Calculated properties

crystal & symmetry & case & method & result & expt. \\
\hline
Sr₂AgGa₃ & Fmmm & point defect Al_Ga (site 1 of 2), 1 in 18 & PBEsol & D(E) averaged from about 0.4 eV below to about 0.4 eV above EF 0.596 states/eV per atom & - \\
Fe₃Al & I4/mmm & - & r²SCAN & D(E) averaged from about 0.4 eV below to about 0.4 eV above EF 0.720 states/eV per atom; DOS spin polarization near EF -47.52 %; maximum local spin moment 2.519 μB & Fe3Al (phase not stated): ordered moment 1.5 μB (for Fe, Fe A site, ordered alloy) \\